Calculated properties

GGA-PBEsol gives UCuGa (P63/mmc) a computed band gap of 0.00 eV.

r2SCAN meta-GGA gives YInCO (R-3m) a D_calc of 6.128 g cm⁻³, an average distance from each atom to its closest neighbor of 2.259 Å, a unit-cell parameter a of 3.608 Å, a unit-cell edge length c of 33.43 Å and a first-shell ⟨d⟩ at the In site of 2.163 Å.

evGW@r2SCAN gives SiH8 (I-4m2, #119) (at 1 GPa) a computed minimum vertical band gap of 12.07 eV.

TASK predicts that AgCd2InSe4 (Cm, #8) (remark: doubtful) has a directionally averaged hole effective mass (harmonic mean) of 0.423 mₑ.

rSCAN predicts that BiAlO3 (R3m, #160) has a directionally averaged hole effective mass (harmonic mean) of 1.382 mₑ and a median energy of optical excitations of 6.948 eV.

r2SCAN meta-GGA predicts that Rb4HfS4 (I-42m, #121) (at 4 GPa) has a volume per atom of 33.1 Å³ per atom.

MS-PBEl gives C10H2I2O2S2 (P2_1/c, #14) (at 4.5 GPa) (remark: doubtful) an effective mass of electrons of 2.61 mₑ.

DFT-LDA gives Cs2K2Mg4Sb3As (I4mm, #107) a directionally averaged hole effective mass (harmonic mean) of 0.475 mₑ.